First-principles data

Calculations on rhombohedral Cu2Si (R-3m) with DFT-PBEsol yield an average volume per atom of 13 Å3/atom.
With r2SCAN+D3(BJ)-ATM, we obtain for cubic Ca2NF (Fd-3m) (remark: doubtful: it includes the strain energy of another functional's geometry) an E_f of -2.3 eV atom⁻¹.
Calculations on Ba2BiSbO6 (C2/m) (+3% uniaxial strain along [100]) with rVV10 yield a total energy per atom referenced to zero strain of 6.694 meV/atom and a tension-positive uniaxial stress of 4.435 GPa.
With DFT-r2SCAN, we obtain for hexagonal HgScAu2Si2 (P-6m2) a wavenumber of the lowest-lying optical phonon at the Brillouin zone centre (negative if imaginary) of 58.30 cm⁻¹.
Calculations on SiSn (P3m1) (+1.2% biaxial strain in the (10-10) plane) with DFT-r2SCAN yield a DOS within ~0.2 eV of E_F of 0.143 states/eV per atom, an intraband plasma frequency ω_p (isotropic average) of 1.567 eV, a mean ρ_0 × λ over crystal directions of 110.6 10⁻¹⁶ Ω m², a total energy per atom referenced to zero strain of 2.658 meV/atom and a ⟨σ_∥⟩ (tension positive) of 1.312 GPa.
Calculations on tetragonal HfThCl8 (I-4m2) with PET-MAD-S 1.6 (machine-learned potential) yield an E_f of -2.2 eV atom⁻¹.
Calculations on VCu3 (Pm-3m) with optB88-vdW yield an E_f of 0.2 eV atom⁻¹.
With MACE-MPA-0 (machine-learned potential), we obtain for TiMn2Ga (Fm-3m) (+2.4% biaxial strain in the (001) plane, other dimensions held) (remark: without LO-TO splitting) a top zone-centre optical mode of 228 cm⁻¹.
Calculations on fluorite-type HgF2 with DFT-PBEsol yield a Voigt–Reuss–Hill shear modulus of 13.85 GPa, a VRH Young's modulus of 39.74 GPa, an elastic stiffness constant C11 of 151.7 GPa, an elastic stiffness constant C12 of 76.63 GPa and an elastic stiffness constant C44 of 6.02 GPa.
In the lab, unstrained LaGaO3 (distorted perovskite, Pnma) shows a static permittivity of 25. With DFT-PBEsol, we obtain for orthorhombic LaGaO3 (Pnma) (-0.75% biaxial strain in the (001) plane) an ε_s of 27.
Calculations on rhombohedral Zr3SeS2 (R32) with DFT-PBEsol yield a calculated band-gap energy of 0.0 eV.
With DFT-PBEsol, we obtain for monoclinic SnSe2O6 (P21/c) an average volume per atom of 15 Å3/atom.